Calculated properties

[HSE] Fe2YLaCGe2 (Cm), neutral hydrogen in an interstitial position, pure-element reservoirs, 28-atom supercell (remark: doubtful: it includes the strain energy of another functional's geometry): formation energy = -0.11 eV
[GGA-PBEsol] ZrCa2O4 (Pbam), (010) face, t_film = 9.8 Å: electron affinity = 1.52 eV
[HISS] CrW2, (101) film, parent-cubic {310} orientation, thickness of about 12 Å, with replacement of the outermost tungsten by molybdenum: work function = 3.32 eV
[r²SCAN] ZnCs2F5 (P4/mmm), neutral fluorine vacancy (5-fold site), 32 atoms per supercell: N(E) within ~0.4 eV of E_F = 0.473 states/eV per atom